{"compound": "sixth transition state in the aqueous cleavage of the Si-N bond of Si(NH2)2F-NHSiH3 (a cluster model of silicon nitride) by acid hydrolysis with H3O⁺", "system": "6 further explicit waters, etchant at 1 mol/L, associative path; at this point: 2 H transfers", "method": "B3LYP-D4/C-PCM", "silicon–nitrogen separation along the bond to the leaving group [Å]": 1.838, "modulus of the imaginary frequency ωi [cm-1]": 616}
{"compound": "second transition state in the aqueous cleavage of the Si-N bond of Si(NH2)3-NH2 (a cluster model of silicon nitride) by water (helped by F⁻)", "system": "3 further explicit waters, etchant at 1 mol/L, associative path; at this point: Si-N breaks", "method": "B3LYP-D4/C-PCM", "silicon–nitrogen separation along the bond to the leaving group [Å]": 2.735, "modulus of the imaginary frequency ωi [cm-1]": 90}
{"compound": "third transition state in the aqueous cleavage of the Si-N bond of Si(NHSiH3)(OSiH3)(OH)-NHSiH3 (a cluster model of silicon oxynitride) by F⁻", "system": "3 further explicit waters, etchant at 1 mol/L, associative path; at this point: Si-N breaks and H transfer", "method": "B3LYP-D4/C-PCM", "silicon–nitrogen separation along the bond to the leaving group [Å]": 2.095, "modulus of the imaginary frequency ωi [cm-1]": 681}
{"compound": "second intermediate in the aqueous cleavage of the Si-N bond of Si(SiH3)(NH2)2-NHSiH3 (a cluster model of silicon-rich nitride) by F⁻", "system": "3 further explicit waters, etchant at 1 mol/L, associative path; at this point: adduct", "method": "B3LYP-D4/C-PCM", "silicon–nitrogen separation along the bond to the leaving group [Å]": 2.056, "Si-F bond length (entering group) [Å]": 1.740, "angle of the new bond relative to the bond to the leaving group [degrees]": 178}
{"compound": "the fourth transition state in the aqueous cleavage of the Si-N bond of Si(NH2)F2-NHSiH3 (a cluster model of silicon nitride) by water", "system": "3 further explicit waters, in pure water, associative path; at this point: Si-O forms", "method": "B3LYP-D4/C-PCM", "silicon–nitrogen separation along the bond to the leaving group [Å]": 1.743, "modulus of the imaginary frequency ωi [cm-1]": 69, "internuclear distance of the nascent Si–O bond [Å]": 2.434, "angle between the forming bond and the leaving-group bond [degrees]": 174}
{"compound": "reactant complex of the gas-phase ligand exchange Si(CH3)3(N(CH3)2) + Zn(C2H5)2 → Si(CH2CH3)(CH3)3 + Zn(N(CH3)2)(C2H5)", "system": "S = 0", "method": "ωB97X-D3(BJ)", "silicon–nitrogen distance for the bond that the reaction cleaves [Å]": 1.78, "Mayer bond order for the silicon–nitrogen bond that undergoes cleavage in the reaction": 0.87, "zinc–carbon distance for the bond that the reaction cleaves [Å]": 1.99, "Mayer bond order for the zinc–carbon bond that undergoes cleavage in the reaction": 0.97, "Si-C bond distance (bond that forms during the reaction) [Å]": 3.93, "Si-C MBO (bond formed on reaction)": 0.00}
{"compound": "the first transition state in the aqueous cleavage of the Si-N bond of SiF3-NHSiH3 (a cluster model of silicon nitride) by F⁻ with NH4⁺", "system": "3 further explicit waters, etchant at 1 mol/L, its parts already together, associative path; at this point: Si-F forms", "method": "B3LYP-D4/C-PCM", "silicon–nitrogen separation along the bond to the leaving group [Å]": 1.664, "modulus of the imaginary frequency ωi [cm-1]": 35, "internuclear distance of the nascent Si–F bond [Å]": 2.973, "angle between the forming bond and the leaving-group bond [degrees]": 67}
{"compound": "the transition state of the gas-phase reaction NH3 + cyclo[OSiH2OSiH2] → NH2SiH2OSiH2OH", "system": "singlet path; second reactant: a molecular model of a siloxane ring of two Si; surface modeled: silica", "method": "ωB97X-D3(BJ)", "distance between the Si and N atoms of the bond being made [Å]": 1.89, "Mayer's bond order for the nascent silicon-nitrogen bond": 0.76}